{"formula": "Heusler Rh2CuSn", "sg": "Fm-3m", "xc": "DFT-r2SCAN", "remark": "not checked against measurements", "spin-summed Fermi surface area [Å⁻²]": 22.7, "mean Fermi velocity v_F [×10⁵ m/s]": 7.15, "N(E_F) [states/(eV atom)]": 0.400}
{"formula": "hexagonal Li2Pt", "sg": "P6/mmm", "xc": "DFT-HSE06", "remark": "not checked against measurements; the lattice has imaginary phonons at 295 K in one or more functionals", "spin-summed Fermi surface area [Å⁻²]": 23.0, "mean Fermi velocity v_F [×10⁵ m/s]": 11.0, "N(E_F) [states/(eV atom)]": 0.186}
{"formula": "cubic LiCu2Ge", "sg": "Fm-3m", "xc": "LAK", "remark": "not checked against measurements", "spin-summed Fermi surface area [Å⁻²]": 32.5, "mean Fermi velocity v_F [×10⁵ m/s]": 11.3, "N(E_F) [states/(eV atom)]": 0.225}
{"formula": "NiAs-type platinum monobismuthide", "xc": "TASK", "remark": "not checked against measurements", "spin-summed Fermi surface area [Å⁻²]": 30.9, "mean Fermi velocity v_F [×10⁵ m/s]": 11.2, "N(E_F) [states/(eV atom)]": 0.411}
{"formula": "tetragonal ZrNi2Al5", "sg": "I4/mmm", "xc": "DFT-HSE06", "remark": "not checked against measurements", "spin-summed Fermi surface area [Å⁻²]": 18.4, "mean Fermi velocity v_F [×10⁵ m/s]": 7.49, "N(E_F) [states/(eV atom)]": 0.237}
{"formula": "CaCu5-type YCu5", "sg": "P6/mmm", "xc": "TASK", "remark": "not checked against measurements", "spin-summed Fermi surface area [Å⁻²]": 31.6, "mean Fermi velocity v_F [×10⁵ m/s]": 7.97, "N(E_F) [states/(eV atom)]": 0.380}
{"formula": "titanium tin carbide MAX phase", "xc": "DFT-r2SCAN", "remark": "not checked against measurements", "spin-summed Fermi surface area [Å⁻²]": 23.3, "mean Fermi velocity v_F [×10⁵ m/s]": 5.74, "N(E_F) [states/(eV atom)]": 0.415}
{"formula": "orthorhombic Ca2MgPd2", "sg": "Immm", "xc": "DFT-PBEsol", "remark": "not checked against measurements", "spin-summed Fermi surface area [Å⁻²]": 21.4, "mean Fermi velocity v_F [×10⁵ m/s]": 7.25, "N(E_F) [states/(eV atom)]": 0.434}
{"formula": "hexagonal CaCu5", "sg": "P6/mmm", "xc": "RPBE", "remark": "not checked against measurements", "spin-summed Fermi surface area [Å⁻²]": 29.9, "mean Fermi velocity v_F [×10⁵ m/s]": 8.20, "N(E_F) [states/(eV atom)]": 0.385}
{"formula": "tetragonal YCo2Si2", "sg": "I4/mmm", "xc": "r²SCAN+SOC", "remark": "not checked against measurements", "spin-summed Fermi surface area [Å⁻²]": 20.5, "mean Fermi velocity v_F [×10⁵ m/s]": 5.05, "N(E_F) [states/(eV atom)]": 0.421}
{"formula": "B2 AuZn", "sg": "Pm-3m", "xc": "r²SCAN+SOC", "remark": "not checked against measurements; the lattice has imaginary phonons at 295 K in one or more functionals", "spin-summed Fermi surface area [Å⁻²]": 36.5, "mean Fermi velocity v_F [×10⁵ m/s]": 15.3, "N(E_F) [states/(eV atom)]": 0.232}
{"formula": "hexagonal LuRh3B2", "sg": "P6/mmm", "xc": "DFT-HSE06", "remark": "not checked against measurements", "spin-summed Fermi surface area [Å⁻²]": 24.5, "mean Fermi velocity v_F [×10⁵ m/s]": 6.92, "N(E_F) [states/(eV atom)]": 0.319}
{"formula": "WC-type molybdenum phosphide", "xc": "TASK", "remark": "not checked against measurements", "spin-summed Fermi surface area [Å⁻²]": 26.8, "mean Fermi velocity v_F [×10⁵ m/s]": 7.42, "N(E_F) [states/(eV atom)]": 0.350}
{"formula": "cubic Li2MgIn", "sg": "Fm-3m", "xc": "TASK", "remark": "not checked against measurements", "spin-summed Fermi surface area [Å⁻²]": 24.4, "mean Fermi velocity v_F [×10⁵ m/s]": 11.3, "N(E_F) [states/(eV atom)]": 0.256}
{"formula": "LiIrIn2", "sg": "Fm-3m", "xc": "DFT-HSE06", "remark": "not checked against measurements", "spin-summed Fermi surface area [Å⁻²]": 31.4, "mean Fermi velocity v_F [×10⁵ m/s]": 11.3, "N(E_F) [states/(eV atom)]": 0.305}
{"formula": "Rh2As", "sg": "Fm-3m", "xc": "DFT-PBEsol", "remark": "not checked against measurements", "spin-summed Fermi surface area [Å⁻²]": 29.8, "mean Fermi velocity v_F [×10⁵ m/s]": 8.22, "N(E_F) [states/(eV atom)]": 0.345}
{"formula": "SrCu2Si2", "sg": "I4/mmm", "xc": "DFT-r2SCAN", "remark": "not checked against measurements", "spin-summed Fermi surface area [Å⁻²]": 24.5, "mean Fermi velocity v_F [×10⁵ m/s]": 8.65, "N(E_F) [states/(eV atom)]": 0.308}
{"formula": "LiIr", "sg": "P-6m2", "xc": "r²SCAN+SOC", "remark": "not checked against measurements", "spin-summed Fermi surface area [Å⁻²]": 30.4, "mean Fermi velocity v_F [×10⁵ m/s]": 6.46, "N(E_F) [states/(eV atom)]": 0.675}
{"formula": "D022 TaPd3", "xc": "RPBE", "remark": "not checked against measurements", "spin-summed Fermi surface area [Å⁻²]": 19.9, "mean Fermi velocity v_F [×10⁵ m/s]": 5.86, "N(E_F) [states/(eV atom)]": 0.366}
{"formula": "tetragonal dihafnium silicide", "sg": "I4/mcm", "xc": "DFT-r2SCAN", "remark": "not checked against measurements", "spin-summed Fermi surface area [Å⁻²]": 15.0, "mean Fermi velocity v_F [×10⁵ m/s]": 5.38, "N(E_F) [states/(eV atom)]": 0.393}
{"formula": "tetragonal YAu2Si2", "sg": "I4/mmm", "xc": "RPBE", "remark": "not checked against measurements", "spin-summed Fermi surface area [Å⁻²]": 17.9, "mean Fermi velocity v_F [×10⁵ m/s]": 8.41, "N(E_F) [states/(eV atom)]": 0.264}
{"formula": "tetragonal LaPd2Si2", "sg": "I4/mmm", "xc": "TASK", "remark": "not checked against measurements", "spin-summed Fermi surface area [Å⁻²]": 25.0, "mean Fermi velocity v_F [×10⁵ m/s]": 7.44, "N(E_F) [states/(eV atom)]": 0.402}
{"formula": "ε-Au3In", "case": "with b the longer of the a and b axes", "xc": "LAK", "remark": "not checked against measurements", "spin-summed Fermi surface area [Å⁻²]": 32.8, "mean Fermi velocity v_F [×10⁵ m/s]": 13.8, "N(E_F) [states/(eV atom)]": 0.280}
{"formula": "hexagonal ZrBe2", "sg": "P6/mmm", "xc": "DFT-HSE06", "remark": "not checked against measurements; the lattice has imaginary phonons at 295 K in one or more functionals", "spin-summed Fermi surface area [Å⁻²]": 31.3, "mean Fermi velocity v_F [×10⁵ m/s]": 5.79, "N(E_F) [states/(eV atom)]": 0.465}